Simulation summary

r2SCAN+U shifted to the HSE06 gap predicts that trigonal KCaUBr$_{6}$ [P$\bar{3}$1c, no. 163] has a n(E ⊥ c) at 589 nm of 1.78 and a c-axis refractive index at 589 nm of 1.75. r2SCAN shifted to the HSE06 gap + spin-orbit coupling gives orthorhombic Bi$_{2}$O$_{3}$ (bismuth(III) oxide) [Fdd2, no. 43] a refractive index along the a axis at 589 nm of 2.73, a refractive index along the b axis at 589 nm of 2.85 and a c-axis refractive index at 589 nm of 2.57. Measurements on Bi2O3 (cubic) find a refractive index of 2.42 (at 589 nm). Measurements on Bi2O3 (α (bismite), P21/c) find a refractive index of 2.42 (at 589 nm).